Simulation summary

[HSE06 (partly with r2SCAN force constants) + T-matrix and Boltzmann transport] GaSb, P_Sb center, neutral defects at 1e20 cm⁻³ (remark: the same calculation in r2SCAN missed its lab check): average inverse phonon lifetime due to defects at 0.5 THz = 0.031 ns⁻¹, average inverse phonon lifetime due to defects at 1 THz = 0.58 ns⁻¹, average inverse phonon lifetime due to defects at 1.5 THz = 7.5 ns⁻¹, average inverse phonon lifetime due to defects at 2 THz = 40 ns⁻¹, average inverse phonon lifetime due to defects at 3 THz = 55 ns⁻¹